Q: What does HSE06 hybrid DFT give for the La_{Hf}–W_{Hf} pair in monoclinic hafnium(IV) oxide (space group #14) (charge 0, spin 1/2, about C1 symmetry, nucleus: O with 3 Hf at 2.09 to 2.39 Å, 1 W at 2.17 Å and 1 O at 2.32 Å, 2.17 Å from the atom with the most spin) (remark: the sign means little, as η is near 1)?
A: The quadrupolar coupling constant χ of oxygen-17 is -2.47 MHz and the nuclear quadrupole coupling asymmetry η is 0.90.

Task: estimate the r2SCAN on HSE06 geometries result for Mg on Zr's site next to Ti on Zr's site in monoclinic ZrO2 (space group P21/c) (charge -1, spin 1/2, about C1 symmetry, nucleus: O with 3 Zr at 2.03 to 2.18 Å, 2.93 Å from the atom with the most spin) (remark: this charge is never the stable one).
Answer: quadrupolar coupling constant χ of oxygen-17 -0.92 MHz and atomic spin population (Voronoi partitioning) 0.029 electrons